thermal ALD of CuAl2 on Al-terminated θ-CuAl2(001) from Cu(hfac)(cod), then AlH(CH3)2, doses: 10 Pa for 2 s then 100 Pa for 10 s, with 5 s purges, cod: 1,5-cyclooctadiene, hfac: hexafluoroacetylacetonate; a mean-field microkinetic model on rev-vdW-DF2 (worse than guessing on published processes) (remark: this model missed its lab check; the precursor already loosens a ligand as it lands; the model has no sink for the precursor's carbon, so any that stays limits growth; some by-products' volatility is assumed; saturation is unsure, as dense layers rebuild the surface; the cycles deposit an excess of the co-reactant's metal, off the film's composition, with solid C favoured; the co-reactant alone keeps depositing its own metal); net Al atom uptake per ALD cycle at 300 °C: 1.6e+06 atoms/nm²; net Cu atom uptake per ALD cycle at 300 °C: 0.29 atoms/nm²